Calculated properties

When YZrTiN3 [P3m1] is calculated with r2SCAN, harmonic, the lowest optical phonon at Γ (negative if imaginary) by r2SCAN is 142 cm⁻¹, the highest phonon at Γ without the LO shift by r2SCAN is 535 cm⁻¹, the lowest phonon among the waves that double the cell (negative if imaginary) by r2SCAN is 93 cm⁻¹, the most imaginary phonon (negative, or 0 if there is none) by r2SCAN is 0 cm⁻¹, the top of the phonon spectrum by r2SCAN is 569 cm⁻¹ and the mean phonon frequency by r2SCAN is 339 cm⁻¹.
When strontium digermanide [#141] is calculated with r2SCAN, harmonic, the lowest optical phonon at Γ (negative if imaginary) by r2SCAN is 38 cm⁻¹, the highest phonon at Γ without the LO shift by r2SCAN is 233 cm⁻¹, the lowest phonon among the waves that double the cell (negative if imaginary) by r2SCAN is 37 cm⁻¹, the most imaginary phonon (negative, or 0 if there is none) by r2SCAN is 0 cm⁻¹, the top of the phonon spectrum by r2SCAN is 237 cm⁻¹ and the mean phonon frequency by r2SCAN is 119 cm⁻¹.
We ran harmonic phonons (r2SCAN, with PBEsol+U's Born charges) on CuVF5 [C2/c] and found that its lowest optical phonon at Γ (negative if imaginary) by r2SCAN is 52 cm⁻¹, its highest phonon at Γ without the LO shift by r2SCAN is 576 cm⁻¹, its lowest phonon among the waves that double the cell (negative if imaginary) by r2SCAN is 29 cm⁻¹, its most imaginary phonon (negative, or 0 if there is none) by r2SCAN is 0 cm⁻¹, its top of the phonon spectrum by r2SCAN is 624 cm⁻¹ and its mean phonon frequency by r2SCAN is 289 cm⁻¹.
When AlSi8S [#164] is calculated with r2SCAN+rVV10, harmonic, the lowest optical phonon at Γ (negative if imaginary) by r2SCAN is 34 cm⁻¹, the highest phonon at Γ without the LO shift by r2SCAN is 527 cm⁻¹, the lowest phonon among the waves that double the cell (negative if imaginary) by r2SCAN is 14 cm⁻¹, the most imaginary phonon (negative, or 0 if there is none) by r2SCAN is 0 cm⁻¹, the top of the phonon spectrum by r2SCAN is 527 cm⁻¹ and the mean phonon frequency by r2SCAN is 324 cm⁻¹.